Simulation summary

1. W$_{2}$SeTe$_{3}$ (P$\bar{6}$m2), P3m1 order with 0% unlike pairs: MACE-MPA-0 (machine-learned potential) (remark: doubtful: it includes the strain energy of another functional's geometry) energy difference ΔE with respect to the P3m1 arrangement having 7% dissimilar-atom pairs 4.808 meV atom⁻¹